| Formula | Symmetry | System | Method | Lattice constant a [Å] | Lattice constant c [Å] | Mean distance from the doped site to its 7 nearest neighbours [Å] | Change in volume per atom [%] |
|---|---|---|---|---|---|---|---|
| SrHfCu₄Al₂ | P6̄m2, no. 187 | zinc atom occupying a copper lattice site (7-fold site), 1 in 16 | r²SCAN | 4.269 | 9.001 | 2.746 | 0.453 |